rhombohedral InPbO2(0001) surface (#166)
functional: DFT-LDA
work function: 2.90 eV

tetragonal Au2Lu(112) surface (#139)
functional: r2SCAN meta-GGA
work function: 3.41 eV

FeGe2 (I4/mcm), (101) surface
functional: r2SCAN meta-GGA
work function: 4.53 eV

monoclinic MoVTi3(10-3) surface (#11)
functional: r2SCAN meta-GGA
work function: 4.48 eV

tetragonal AlPt4Ni3(112) surface (#139)
functional: r2SCAN meta-GGA
work function: 4.71 eV

orthorhombic Ni4FeGd(021) surface (#65)
functional: r2SCAN meta-GGA
work function: 4.01 eV

tetragonal CrTa2B2(310) surface (#127), non-spin-polarized
functional: r2SCAN+rVV10
work function: 4.54 eV

tetragonal Sn2CuPd6(301) surface (#136)
functional: r2SCAN meta-GGA
work function: 4.75 eV

cubic InNb6Ta(211) surface (#200)
functional: r2SCAN meta-GGA
work function: 3.91 eV

trigonal AuCu2(10-10) surface (#164)
functional: r2SCAN meta-GGA
work function: 4.98 eV

tetragonal Ta5Te2(001) surface (#139)
functional: r2SCAN+rVV10
work function: 3.84 eV

MnNi2 (I41/amd), (116) surface
functional: r2SCAN meta-GGA
work function: 4.57 eV

orthorhombic Sc2La2O5(031) surface (#74)
functional: r2SCAN+rVV10
work function: 3.04 eV

tetragonal Ti2Sr2O5(101) surface (#123)
functional: r2SCAN meta-GGA
work function: 2.54 eV

ScMo (Fd-3m), (111) surface
functional: r2SCAN meta-GGA
work function: 2.81 eV

rhombohedral Co3FeTb2(21-31) surface (#166)
functional: r2SCAN meta-GGA
work function: 3.15 eV